First-principles data

amorphous indium-zinc oxide (5:1 In:Zn), In atom (neighbours O at 2.12, 2.13, 2.14, 2.15, 2.18 and 2.29 Å; nearest metal Zn at 3.09 Å), undefected host, quenched structure no. 4 | r2SCAN ΔSCF (remark: not checked against measurements; a learned potential made the glass) | In 3d binding energy relative to the average for indium in the defect-free film: -0.43 eV